Crystal; Space group; Method; net magnetization [μB per atom]
Li3LaAs2; P-3m1; r2SCAN; 0.00